First-principles data

monoclinic hafnium oxide (space group P21/c), Nb–S complex (Nb_Hf–S_O), charge -1, spin 1, on the O site with 3 Hf at a mean 2.08 Å, about C1 symmetry, nucleus: Hf with 7 O at 2.05 to 2.26 Å, 3.31 Å from the atom with the most spin by DD-PBE0 on HSE06 geometries (remark: hardly checked against measurements for such a metal; the isotropic part lacks core polarization) -> A_iso(¹⁷⁷Hf) 4.94 MHz, ¹⁷⁷Hf anisotropic hyperfine parameter b (A∥ = a + 2b) -0.11 MHz